| Crystal | Symmetry | Functional | Calculated least direct gap [eV] |
|---|---|---|---|
| triclinic NiNbO4 | No. 2 | HSE | 2.13 |